{"compound": "MgZrZn2", "system": "(110) film, about 9 Å thick, with Li for the outermost Mg", "method": "r²SCAN", "work function [eV]": 3.77}
{"compound": "Ba3Sc2Bi4(0 1 0) surface", "space_group": "C2/m, No. 12", "system": "film thickness 4.9 Å", "method": "HSE06", "electron affinity [eV]": 2.56}